Simulation summary

[LC-ωPBE-D3(BJ)/SMD//B3LYP-D4 with no outer waters and a literature proton hydration energy] protolytic equilibrium [WO(C6H6O7)(OH)2] ⇌ [WO2(C6H6O7)(OH)]⁻ + H⁺ in aqueous medium, ligand, in any protonation state: citrate (remark: the same calculation in ωB97M-V/SMD missed its lab check; the method's mean absolute error on like measurements is 4.1 log units): negative base-10 logarithm of the acid dissociation constant at 25 °C = 1.5
[PBE0-D3(BJ)/SMD//B3LYP-D4 with no outer waters and a literature proton hydration energy] [Co(C5H7O2)(H2O)4]⁺ = [Co(C5H7O2)(OH)(H2O)2] + H2O + H⁺ (aqueous), ligand, in any protonation state: acetylacetonate (remark: the same calculation in ωB97M-V/SMD missed its lab check; the method's mean absolute error on like measurements is 4.1 log units): negative base-10 logarithm of the acid dissociation constant at 25 °C = 11.6
[ωB97M-V/SMD//B3LYP-D4 with 12 explicit outer waters] reaction [BiF2(H2O)5]⁺ ⇌ [BiF2(OH)(H2O)2] + 2 H2O + H⁺ in aqueous solution (remark: this method missed its lab check; the method's mean absolute error on like measurements is 1.6 log units): negative base-10 logarithm of the acid dissociation constant at 25 °C = 2.5, standard Gibbs energy of reaction (Δ_rG°) at 25 °C = 14.0 kJ/mol
[r2SCAN-D4/SMD//B3LYP-D4 with no outer waters and a literature proton hydration energy] the aqueous equilibrium [Cd(NO3)(H2O)5]⁺ ⇌ [Cd(NO3)(OH)(H2O)4] + H⁺, ligand, in any protonation state: nitrate (remark: the same calculation in ωB97M-V/SMD missed its lab check; the method's mean absolute error on like measurements is 4.0 log units): negative base-10 logarithm of the acid dissociation constant at 25 °C = 12.8
[r2SCAN-D4/SMD//B3LYP-D4 with 12 explicit outer waters] [In(OH)2(H2O)4]⁺(aq) = [In(OH)3(H2O)3](aq) + H⁺(aq) (remark: the same calculation in ωB97M-V/SMD missed its lab check; the method's mean absolute error on like measurements is 2.6 log units): negative base-10 logarithm of the acid dissociation constant at 25 °C = 5.5
[ωB97M-V/SMD//B3LYP-D4 with no outer waters and a literature proton hydration energy] aqueous equilibrium C10H14N2O8²⁻ ⇌ C10H13N2O8³⁻ + H⁺, ligand, in any protonation state: ethylenediaminetetraacetate (remark: this method missed its lab check; the method's mean absolute error on like measurements is 3.0 log units): negative base-10 logarithm of the acid dissociation constant at 25 °C = 10.9, standard Gibbs energy of reaction (Δ_rG°) at 25 °C = 62.0 kJ/mol
[PBE0-D3(BJ)/SMD//B3LYP-D4 with 12 explicit outer waters] acid dissociation C3H5N2⁺ ⇌ C3H4N2 + H⁺ in water, ligand, in any protonation state: pyrazole (remark: the method's mean absolute error on like measurements is 1.6 log units; a structure keeps a stray imaginary mode): negative base-10 logarithm of the acid dissociation constant at 25 °C = 1.9
[ωB97M-V/SMD//B3LYP-D4 with 12 explicit outer waters plus a DLPNO-CCSD(T) correction found without them] aqueous speciation reaction [B(OH)3] + H2O = [B(OH)4]^- + H^+ (remark: the same calculation in ωB97M-V/SMD missed its lab check; the method's mean absolute error on like measurements is 1.9 log units): negative base-10 logarithm of the acid dissociation constant at 25 °C = 8.4
[r2SCAN-D4/SMD//B3LYP-D4 with no outer waters and a literature proton hydration energy] ionization equilibrium [MoO2(C3H2O4)(OH)(H2O)]⁻ ⇌ H⁺ + [MoO3(C3H2O4)(H2O)]²⁻ in water, ligand, in any protonation state: malonate (remark: the same calculation in ωB97M-V/SMD missed its lab check; the method's mean absolute error on like measurements is 4.0 log units): negative base-10 logarithm of the acid dissociation constant at 25 °C = 6.2
[ωB97M-V/C-PCM//B3LYP-D4 with no outer waters and a literature proton hydration energy] aqueous protolysis reaction [Ru(NH3)4(H2O)2]³⁺ ⇄ [Ru(NH3)4(OH)(H2O)]²⁺ + H⁺ (remark: the same calculation in ωB97M-V/SMD missed its lab check): negative base-10 logarithm of the acid dissociation constant at 25 °C = -5.7
[r2SCAN-D4/SMD//B3LYP-D4 with 12 explicit outer waters] aqueous equilibrium C10H13N2O8³⁻ ⇌ C10H12N2O8⁴⁻ + H⁺, ligand, in any protonation state: ethylenediaminetetraacetate (remark: the method's mean absolute error on like measurements is 2.0 log units): negative base-10 logarithm of the acid dissociation constant at 25 °C = 17.4
[ωB97M-V/SMD//B3LYP-D4 with no outer waters and a literature proton hydration energy] ionization of [Pd(NH3)2(H2O)2]²⁺ in water to H⁺ and the conjugate base [Pd(NH3)2(OH)(H2O)]⁺ (remark: this method missed its lab check; the method's mean absolute error on like measurements is 4.1 log units): negative base-10 logarithm of the acid dissociation constant at 25 °C = 2.8, standard Gibbs energy of reaction (Δ_rG°) at 25 °C = 16.1 kJ/mol